DFT results

Calculations on triclinic Al2 Be1 O10 Si3 in P-1, no. 2 with r2SCAN meta-GGA yield a D_calc of 3.68 g/cm^3 and a cohesive energy of the solid of 6.31 eV atom⁻¹.
Calculations on patronite VS4 in C2/c with r2SCAN meta-GGA yield a bulk elastic modulus of 14 GPa.
With Boltzmann equation in the hybrid HSE06, we obtain for tetragonal Ag1 Al3 Sb2 Te2 in P-4m2, no. 115 (temperature: 300) an average κL at 300 K (HSE06, BTE) of 4.19 W m⁻¹ K⁻¹, a κL along the lowest-κ direction at 300 K (HSE06, BTE) of 1.93 W m⁻¹ K⁻¹, a HSE06 Boltzmann-transport lattice thermal conductivity anisotropy (highest/lowest direction) at 300 K of 2.75, an average fractional linewidth Γ/ω at T = 300 K from the HSE06 phonon BTE of 1.36 % and a fractional contribution of the wave-like channel to κph at T = 300 K (BTE, HSE06 force constants) of 1.50 %.
Calculations on monoclinic Ge1 Rh2 Si1 Te2 in P2_1, no. 4 with HSEsol yield a theoretical energy band gap of 0.88 eV.